First-principles data

With PBEsol, we obtain for Cd$_{2}$SeTe in R$\bar{3}$m, rhombohedral (-1.2% isotropic strain within the (0001) plane) a lattice constant a of 4.041 Å, a lattice constant c of 20.70 Å, a density of 7.341 g/cm³, a mean distance to the nearest neighbour of 2.866 Å, a shortest distance from Te to its first shell of neighbours of 2.977 Å and a longest distance from Te to its first shell of neighbours of 2.977 Å.
Calculations on CsMnP3O9 in P-6c2 with PBE+U yield a lattice constant a of 7.012 Å and a lattice constant c of 10.31 Å.
Calculations on Ge$_{2}$Si$_{2}$Sn in Cm, monoclinic (+1% isotropic strain within the (001) plane) with r2SCAN yield a lattice constant a of 13.59 Å, a lattice constant b of 4.105 Å, a lattice constant c of 9.967 Å, a density of 4.410 g/cm³, a mean distance to the nearest neighbour of 2.440 Å and a shortest distance from Ge to its first shell of neighbours of 2.397 Å.
Calculations on Ag$_{2}$CoO$_{4}$Sn in C2/m, monoclinic (spin-unpolarized) with PBE yield a lattice constant a of 13.23 Å, a lattice constant b of 3.095 Å, a lattice constant c of 5.288 Å, a density of 7.089 g/cm³ and a mean distance to the nearest neighbour of 2.057 Å.